Computed values

Q: What does vdW-DF-cx give for a neutral Sr vacancy defect (VSr) in intermetallic Sr₂Au₄InGa₃ (#115) (30 atoms per supercell, pure elements as reference) (remark: doubtful: it includes the strain energy of another functional's geometry)?
A: The defect formation energy is 4.09 eV.

Q: What does LDA give for a neutral Zn vacancy defect (VZn) in intermetallic LaAgZn₂ (#225) (supercell size: 32 atoms)?
A: The density of electronic states g(E) within roughly 0.4 eV on either side of the Fermi level is 0.510 states/eV per atom.

Q: What does r2SCAN+rVV10 give for NbMo₂ReTe₈ (niobium molybdenum rhenium telluride) (#25)?
A: The calculated widest DOS gap near the Fermi level EF is 0.648 eV and the calculated energy gap between occupied and unoccupied states is 0.648 eV.

Q: What does MGGAC give for InAl₂P₂As(101̄0) (#186) (10.4 Å thick film)?
A: The electron affinity χ is 3.79 eV.